Computed values

r²SCAN+rVV10 shifted to the HSE06 gap predicts that C$_{4}$H$_{22}$Cl$_{3}$NdO$_{10}$ in #2 has a refractive index at 589 nm for light polarized at 41° to b of 1.60, a RI at 589 nm (vibration direction 36° from a) of 1.61 and a refractive index at 589 nm at 19° to the c axis of 1.62.

r²SCAN+rVV10 shifted to the HSE06 gap predicts that C$_{8}$H$_{22}$N$_{8}$NiO$_{10}$ in #2 has a refractive index at 589 nm for light polarized at 52° to b of 1.50, a refractive index at 589 nm at 9° to the c axis of 1.63 and a RI at 589 nm (vibration direction 21° from a) of 1.69.

r²SCAN shifted to the HSE06 gap predicts that β-BeO has a n(E ⊥ c) at 589 nm of 1.67 and an index of refraction along c at a wavelength of 589 nm of 1.66. Experiment gives BeO (hexagonal, P63mc) a refractive index of 1.7184 (single crystal, at 589 nm, in the basal plane, 298 K) and a refractive index of 1.7342 (single crystal, at 589 nm, along c, 298 K).

r²SCAN shifted to the HSE06 gap with spin–orbit coupling predicts that SrThN$_{2}$ in #166 has a n(E ⊥ c) at 589 nm of 2.88 and an index of refraction along c at a wavelength of 589 nm of 2.69.

r²SCAN shifted to the HSE06 gap predicts that Rb$_{2}$PuTa$_{3}$O$_{12}$ in #166 has a n(E ⊥ c) at 589 nm of 2.27 and an index of refraction along c at a wavelength of 589 nm of 2.30.

r²SCAN+U shifted to the HSE06 gap gives BaTi10O20 in P-1 a refractive index at 589 nm for light polarized at 43° to b of 1.79, a RI at 589 nm (vibration direction 53° from a) of 2.19 and a RI at 589 nm (vibration direction 51° from a) of 2.23.

r²SCAN+U shifted to the HSE06 gap gives Cu$_{2}$NiGeO$_{4}$ in #10 an index of refraction at 589 nm for light polarized perpendicular to the ab-plane of 2.15, an index of refraction for b-polarized light (589 nm) of 2.45 and an index of refraction along a at a wavelength of 589 nm of 2.47.

r²SCAN+rVV10 shifted to the HSE06 gap gives NaCuZn$_{2}$Cl$_{6}$ in #15 an index of refraction for b-polarized light (589 nm) of 1.76, a RI at 589 nm (vibration direction 33° from a) of 1.76 and a refractive index at 589 nm at 53° to the c axis of 1.78.

r²SCAN+U shifted to the HSE06 gap predicts that VOF in C2 has a RI at 589 nm (vibration direction 10° from a) of 2.27, a refractive index at 589 nm at 10° to the c axis of 2.36 and an index of refraction for b-polarized light (589 nm) of 2.37.

r²SCAN shifted to the HSE06 gap predicts that BiRuO$_{4}$ in #7 has an index of refraction for b-polarized light (589 nm) of 3.26, an index of refraction at 589 nm approximately perpendicular to the bc-plane of 4.06 and a refractive index at 589 nm at 4° to the c axis of 4.15.

r²SCAN shifted to the HSE06 gap predicts that YAg$_{2}$BiS$_{4}$ in #10 has an index of refraction at 589 nm approximately perpendicular to the bc-plane of 3.40, an index of refraction for b-polarized light (589 nm) of 3.70 and a refractive index at 589 nm at 8° to the c axis of 3.75.

r²SCAN shifted to the HSE06 gap gives CsBi(SeO$_{4}$)$_{2}$ in #148 a n(E ⊥ c) at 589 nm of 1.81 and an index of refraction along c at a wavelength of 589 nm of 1.82.

r²SCAN shifted to the HSE06 gap gives IrSbSe in #29 an index of refraction along a at a wavelength of 589 nm of 4.60, an index of refraction for b-polarized light (589 nm) of 4.70 and an index of refraction along c at a wavelength of 589 nm of 4.70.

r²SCAN+rVV10 shifted to the HSE06 gap gives CsYZn$_{2}$Cl$_{8}$ in #148 a n(E ⊥ c) at 589 nm of 1.77 and an index of refraction along c at a wavelength of 589 nm of 1.78.

r²SCAN+U shifted to the HSE06 gap predicts that CaMg30CrO32 in P4/mmm has a n(E ⊥ c) at 589 nm of 1.71 and an index of refraction along c at a wavelength of 589 nm of 1.72.

r²SCAN shifted to the HSE06 gap predicts that BiInWO$_{6}$ in #163 has a n(E ⊥ c) at 589 nm of 2.53 and an index of refraction along c at a wavelength of 589 nm of 2.51.

r²SCAN shifted to the HSE06 gap gives Li$_{3}$Ce$_{2}$AgS$_{6}$ in #12 a RI at 589 nm (vibration direction 51° from a) of 2.65, an index of refraction for b-polarized light (589 nm) of 2.00 and a refractive index at 589 nm at 36° to the c axis of 2.75.

r²SCAN+rVV10 shifted to the HSE06 gap predicts that CsMnS$_{2}$ in #12 has a RI at 589 nm (vibration direction 31° from a) of 2.08, a refractive index at 589 nm at 55° to the c axis of 2.27 and an index of refraction for b-polarized light (589 nm) of 2.37.

r²SCAN+rVV10 shifted to the HSE06 gap gives ZnIn2Po4 in I-4 a n(E ⊥ c) at 589 nm of 4.80 and an index of refraction along c at a wavelength of 589 nm of 4.61.

r²SCAN+rVV10 shifted to the HSE06 gap predicts that Ra$_{2}$NBr in #166 has a n(E ⊥ c) at 589 nm of 2.44 and an index of refraction along c at a wavelength of 589 nm of 2.42.

r²SCAN+rVV10 shifted to the HSE06 gap predicts that AgTcH$_{2}$Cl$_{8}$ in #2 has a refractive index at 589 nm at 8° to the c axis of 1.66, a RI at 589 nm (vibration direction 32° from a) of 1.95 and a refractive index at 589 nm for light polarized at 33° to b of 2.27.

r²SCAN shifted to the HSE06 gap gives LaTaN$_{3}$ in #14 an index of refraction for b-polarized light (589 nm) of 3.26, a refractive index (589 nm, nearly ⊥ ab plane) of 3.55 and a RI at 589 nm (vibration direction 6° from a) of 3.73.

r²SCAN+rVV10 shifted to the HSE06 gap gives CsAcS2 in R-3m a n(E ⊥ c) at 589 nm of 2.17 and an index of refraction along c at a wavelength of 589 nm of 2.09.

r²SCAN+rVV10 shifted to the HSE06 gap gives TlPSeS$_{2}$ in #71 an index of refraction along a at a wavelength of 589 nm of 2.87, an index of refraction for b-polarized light (589 nm) of 2.70 and an index of refraction along c at a wavelength of 589 nm of 2.91.

r²SCAN+rVV10 shifted to the HSE06 gap predicts that C$_{13}$H$_{11}$N$_{3}$O in #2 has a refractive index at 589 nm for light polarized at 20° to b of 1.69, a RI at 589 nm (vibration direction 40° from a) of 1.88 and a refractive index at 589 nm at 20° to the c axis of 2.05.

r²SCAN+U shifted to the HSE06 gap gives Ca$_{2}$CrTaO$_{6}$ in #87 a n(E ⊥ c) at 589 nm of 2.11 and an index of refraction along c at a wavelength of 589 nm of 2.14.

r²SCAN+U shifted to the HSE06 gap gives Ni$_{3}$Ti$_{2}$Te$_{3}$O$_{16}$ in #8 a refractive index at 589 nm at 14° to the c axis of 2.04, an index of refraction for b-polarized light (589 nm) of 2.06 and a RI at 589 nm (vibration direction 15° from a) of 2.15.

r²SCAN shifted to the HSE06 gap gives KScSeS in #160 a n(E ⊥ c) at 589 nm of 2.55 and an index of refraction along c at a wavelength of 589 nm of 2.31.

r²SCAN shifted to the HSE06 gap predicts that YBiMg2O6 in R3 has a n(E ⊥ c) at 589 nm of 2.10 and an index of refraction along c at a wavelength of 589 nm of 2.03.

r²SCAN+rVV10 shifted to the HSE06 gap predicts that Ca$_{6}$Bi$_{3}$As in #14 has a RI at 589 nm (vibration direction 9° from a) of 3.80, an index of refraction for b-polarized light (589 nm) of 4.05 and a refractive index (589 nm, nearly ⊥ ab plane) of 4.09.

r²SCAN+U shifted to the HSE06 gap gives Ni$_{2}$PtF$_{8}$ in #12 an index of refraction along c at a wavelength of 589 nm of 1.68, an index of refraction for b-polarized light (589 nm) of 1.76 and an index of refraction for 589 nm light polarized perpendicular to the bc-plane of 1.79.

r²SCAN+rVV10 shifted to the HSE06 gap gives C$_{17}$H$_{15}$NO$_{5}$ in #2 a RI at 589 nm (vibration direction 19° from a) of 1.59, a refractive index at 589 nm for light polarized at 55° to b of 1.82 and a refractive index at 589 nm at 33° to the c axis of 2.04.